Calculated properties

Formula	Space group	Functional	Result
CrZr3Te8	R-3m	r2SCAN+rVV10	nearest-neighbour Cr–Te distance 2.78 angstrom; nearest-neighbour Zr–Te distance 2.89 angstrom
Ce3Rh3Si2	Pnma	DFT-r2SCAN	nearest-neighbour Rh–Si distance 2.39 angstrom; nearest-neighbour Ce–Rh distance 2.81 angstrom
Zr$_{6}$Fe$_{2}$Ir	Immm, no. 71	DFT-r2SCAN	Fe–Fe nearest-neighbor distance 2.10 angstrom; nearest-neighbour Zr–Fe distance 2.56 angstrom; nearest-neighbour Zr–Ir distance 2.77 angstrom
Eu$_{3}$Rh$_{2}$H$_{12}$	P$\bar{3}$m1, no. 164	DFT-r2SCAN	nearest-neighbour Rh–H distance 1.65 angstrom; nearest-neighbour Eu–H distance 2.51 angstrom